Computed values

1. In4I4Br [C2/m]: r2SCAN+rVV10 mean Bader basin volume (In) 28.3 Å³, mean Bader basin volume (I) 48.8 Å³, mean Bader basin volume (Br) 36.5 Å³